1. 2H-AlN, mercury substitutional on aluminum (Hg(Al)), charge +1, spin 1, about Cs symmetry, nucleus: Al with 4 N at 1.87 to 1.92 Å, 1.92 Å from the atom with the most spin: PBEsol on HSE06 geometries (remark: the isotropic part lacks core polarization) ²⁷Al Fermi contact coupling A_iso -7.00 MHz, axial part b of the aluminum-27 hyperfine interaction (A∥ = A_iso + 2b) 0.54 MHz